Computed values

Within PET-OMat-S (machine-learned potential), Pt6AuSb (space group Fm-3m) is found to have a bulk modulus of 195 GPa.